Simulation summary

When an O atom (bonded to 3 In and 1 Zn; 2.42 Å from the defect) at an O vacancy with one H 4.4 Å away (charge -1; as H on metal; the missing O was bonded to 2 In and 2 Zn; the metals nearest to the vacant site are In at 1.8 Å, In at 2.0 Å, Zn at 2.2 Å, Zn at 3.2 Å and In at 3.5 Å) in amorphous indium zinc oxide with an atomic In:Zn ratio of 2:1 is calculated with HSE06 on r²SCAN geometries (remark: such values missed their lab check; a learned potential made the glass; the structure isn't a minimum in HSE06; it may ionize in a larger cell; metals trap two of the electrons, and in HSE06 such forms are almost never as stable as charge +1), the electric quadrupole coupling constant C_Q of the O-17 nucleus is 4.06 MHz.
We ran DFT (r2SCAN) on H trapped at a vacancy of Mo in molybdenum silicide (MoSi2) in I4/mmm, #139 (H next to 1 Si) and found that its minimum H-Si distance is 1.53 Å and its distance from H to the nearest ideal Mo lattice site (vacant) is 1.25 Å.
We ran r²SCAN ΔSCF on r²SCAN+rVV10 geometries on an N atom (bonded to 2 C and Zr; accepting an H bond from O; one of 4 alike) of intact adsorbed Zr(NMe2)4 on 4H-SiC(0001), with one OH on each top Si atom (coverage 1.02 per nm²) (remark: its lab check passed, but had no case like this; an idealized termination; at best metastable, as a reacted form is lower) and found that its N 1s BE (vs. E_vac of the adsorbate-free surface, one-point calibration to experiment) is 402.64 eV.
When the removal of one surface atom as ZnCl2(g) on restructured amorphous InGaZnO4 surface bearing OH groups following uptake of 6.9 HCl per nm² (1.16 nm² cell) is calculated with RPBE//r²SCAN+rVV10 (remark: not checked against measurements; a rebuilt layer, which a real surface needn't reach; an upper bound; one patch of a glass that a learned potential made), the minimum removal energy over the sites sampled, any ligands coming from the surface is 1.07 eV.
We ran TASK on an As vacancy with added O near the interface of Al2O3 on cation-terminated In0.5Ga0.5As(001) (2.0 Å into the In0.5Ga0.5As from interface 1, the upper cation-terminated (001) face of In0.5Ga0.5As against Al2O3) (remark: one site in one model; one charge is only metastable; includes a wider rearrangement of the stack; the same calculation in HSE06 missed its lab check) and found that its thermodynamic charge transition level ε(+1/0) referenced to the In0.5Ga0.5As valence band maximum is 0.99 eV.
We ran DFT (r2SCAN) on a H_i-V_As pair in gallium arsenide (GaAs) (net spin 0 μB at charge 0 and 1 μB at charge -1, in a metastable form at charge 0 and -1) (remark: one charge is never the lowest (negative U); such energies were too low in their lab check) and found that its vertical optical transition energy for electron ionization at q = -1 is 0.38 eV and its vertical emission energy for radiative capture of a hole by the defect in charge state -1 is 0.58 eV.
When an O atom (of a hydroxyl; neighbours In at 2.18 Å (which has 4 O), In at 2.23 Å (6 O), In at 2.32 Å (7 O); H at 0.980 Å; 0.98 Å from the defect) at interstitial H (charge -1; as a hydroxyl; nearest metals In at 2.6 Å, In at 2.8 Å, In at 2.8 Å, In at 2.8 Å and Ga at 2.8 Å) in amorphous indium gallium oxide with an atomic In:Ga ratio of 2:1 is calculated with HSE06 on r²SCAN geometries (remark: such values missed their lab check; a learned potential made the glass; metals trap two of the electrons, and in HSE06 such forms are almost never as stable as charge +1; includes a lasting rearrangement of the glass), the electric quadrupole coupling constant C_Q of the O-17 nucleus is -5.78 MHz and the EFG asymmetry parameter η is 0.62.
When an O atom (bonded to 4 Zn; 2.92 Å from the defect) at an O vacancy holding one H (charge -1; as H on metal; the missing O was bonded to 4 Zn; nearest metals Zn at 1.7 Å, Zn at 1.8 Å, Zn at 1.9 Å, Zn at 2.1 Å and Zn at 3.2 Å) in amorphous In-Zn oxide (In:Zn = 1:5) is calculated with LAK on r²SCAN geometries (remark: such values missed their lab check; a learned potential made the glass; it may ionize in a larger cell; metals trap two of the electrons, and in HSE06 such forms are almost never as stable as charge +1), the electric quadrupole coupling constant C_Q of the O-17 nucleus is -1.35 MHz.
We ran transition-state theory on r²SCAN+rVV10 on the reaction NH3 → NH2* + H* (dissociative adsorption) on bare Cu(111) (0.88 nm² cell) (remark: this method missed its lab check on barriers) and found that its log rate (base 10, s⁻¹ per free site) with the gas at 1 Torr as the initial state, at 200 °C is -4.3, its log rate (base 10, s⁻¹ per free site) with the gas at 1 Torr as the initial state, at 300 °C is -3.0, its log rate (base 10, s⁻¹ per free site) with the gas at 1 Torr as the initial state, at 400 °C is -2.1, its log10 of the rate constant in s⁻¹ from the adsorbed state at 100 °C is -6.3, its log10 of the rate constant in s⁻¹ from the adsorbed state at 200 °C is -2.4 and its log10 of the rate constant in s⁻¹ from the adsorbed state at 300 °C is 0.2.
When a C atom (bonded to 3 H and Al; C-Al 1.96 Å) of intact adsorbed AlMe3 on clean monoclinic HfO2(-111) surface (coverage 0.76 per nm²) is calculated with r²SCAN+rVV10, the smallest bonded C–H distance is 1.09 Å, the maximum C–H bond length is 1.10 Å and the z coordinate relative to the highest non-hydrogen atom of the slab without adsorbate is 3.0 Å.
We ran r²SCAN+rVV10 on the reaction Si-O-H* + SiMe3(NMe2) → Si-O-SiMe3* + HNMe2 (next cycle's ligand exchange; following O-H* + SiCl4 → O-SiCl3* + HCl and then O-SiCl3* + H2O → O-SiCl2(OH)* + HCl and then O-SiCl2(OH)* + H2O → O-SiCl(OH)2* + HCl and then O-SiCl(OH)2* + H2O → O-Si(OH)3* + HCl; the grafted Si is bonded to one O of the surface) on α-cristobalite SiO2(101) at a hydroxyl coverage of 4.9 nm⁻² (one OH per silanol Si) (1.63 nm² cell) (remark: charges from the smooth valence density) and found that its AIM charge of the reacting O atom in the transition structure is -1.56 e, its AIM charge of the reacting H atom in the transition structure is 0.56 e, its AIM charge of the reacting Si atom in the transition structure is 2.82 e and its AIM charge of the reacting N atom in the transition structure is -1.44 e.
We ran ωB97M-V/SMD//B3LYP-D4 on intermediate 2 for H3O⁺-promoted hydrolysis of the Si–O bond of Si(OH)F2–OSiH3, a cluster model of SiO2, in water (6 further explicit waters, etchant at 1 mol/L, associative path; at this point: adduct) and found that its Si-O WBO (bond to leaving group) is 0.69, its IAO charge on the central Si atom is 1.95 e and its IAO charge on the leaving O is -1.02 e.